rhombohedral InAl2BAs4 in R3m, no. 160 by DFT-HSE06 -> calculated VBM–CBM gap 0.21 eV
GeAs2STe3 in Imm2, at 1 GPa by DFT (LDA) -> calculated VBM–CBM gap 0.00 eV